Simulation summary

[Ce(C₄H₅NO₄)(H₂O)₆]⁺ in aqueous solution, tricapped trigonal prismatic, doublet, ligand bound by 1 amine N and 2 carboxyl O; ligand, in any protonation state: iminodiacetate | B3LYP-D4/C-PCM with no outer waters (remark: a structure keeps a stray imaginary mode) | Ce–O(carboxyl) bond length 2.437 angstrom | cerium–amine nitrogen bond length 2.711 angstrom | shortest Ce–O(water) distance 2.619 angstrom | longest Ce–OH2 bond length 2.657 angstrom